Computed values

## BaCdLa2O5 in Immm
r²SCAN results
frequency of the lowest Γ-point optical mode (negative values denote imaginary frequencies): -148.3 cm⁻¹
average electronic part of the relative permittivity: 4.377
static refractive index n(0) averaged over directions: 2.092

## cubic ordered Cd0.25Hg0.75S in #215, lattice parameters set to MgHg3S4 values
HSE06 results
frequency of the lowest Γ-point optical mode (negative values denote imaginary frequencies): 22.90 cm⁻¹

## Na2LiInBr2Cl4 in P1, -0.8% uniaxial strain along [100]
PBEsol results
frequency of the lowest Γ-point optical mode (negative values denote imaginary frequencies): 50.58 cm⁻¹
average electronic part of the relative permittivity: 2.907
static refractive index n(0) averaged over directions: 1.705

## trigonal Y2H2ClI3 in #156
r2SCAN+D3(BJ) results
frequency of the lowest Γ-point optical mode (negative values denote imaginary frequencies): 16.70 cm⁻¹

## CaAl2Si2-type BaMg2As2
r²SCAN results
frequency of the lowest Γ-point optical mode (negative values denote imaginary frequencies): 90.91 cm⁻¹
κl,avg (300 K): 6.630 W/m·K
300 K lattice thermal conductivity (LTC) transverse to the c axis: 7.163 W/m·K
c-axis κ_lat at room temperature: 5.562 W/m·K
average lattice thermal conductivity of the isotopically pure crystal at room temperature: 6.717 W/m·K

## tetragonal ZrNbMo2Ge2 in #99
HSE06 results
frequency of the lowest Γ-point optical mode (negative values denote imaginary frequencies): 109.0 cm⁻¹

## ZrPd3 in Pm-3m
r²SCAN results
frequency of the lowest Γ-point optical mode (negative values denote imaginary frequencies): 134.1 cm⁻¹
dimensionless electron–phonon coupling λel-ph: 0.119
mean free path of electrons at room temperature: 46.33 nm

## LaAu2Al in R-3m
HSE12s results
frequency of the lowest Γ-point optical mode (negative values denote imaginary frequencies): 79.44 cm⁻¹